formula	case	functional	remark	bond length Ir-H [Å]	shortest bond length Ir-Ir [Å]	longest bond length Ir-Ir [Å]
pristine iridium (111) substrate	surface Ir atom (bonded to H and 9 Ir; level with the adsorbate-free surface's top heavy atom; one of 4 alike) beside the adsorbed product of the step SiH3* → SiH2* + H* (earlier: SiH4 dissociates at its bond to H), coverage 0.98 per nm²	r²SCAN+rVV10	one H had left the Si atom beforehand, which the equation doesn't show; the product may have lower forms	1.95	2.63	2.77